Computed values

Q: What does DFT-LDA give for CaCu2SiS4 [I-42m]?
A: The volume is 18.7 Å³/atom.